Compound, Space group, Case, Method, Result, experiment
CrFeY2O6 (10-1) surface, P21/c, "top layer O, then 2 O and Y", r2SCAN+U, surface energy per unit area 1.7 J/m^2, -
C6H12CaMnO12 (11-1) surface, C2/c, "top layer H (out of CaCH2O), then O, HO (out of H2O), H (out of H2O), CaCHO (out of CaCH2O) and HO", r2SCAN+U+rVV10, change in distance of the outermost H atoms from the slab midplane on relaxation 0.25 Å, -
HfO2 (100) surface, P42/nmc, "top layer half a plane of HfO2, then HfO2, from the bulk band edges", DFT-r2SCAN, E_vac − E_CBM 1.4 eV, HfO2 (phase not stated): electron affinity 2.5 eV
YbBaI4, P2/m, -, r2SCAN+rVV10, electron affinity of an isolated layer 2.96 eV; layer height h from lowest to highest nucleus 3.71 Å; bulk layer spacing d 6.93 Å; minimum interatomic separation between neighbouring layers 4.09 Å, -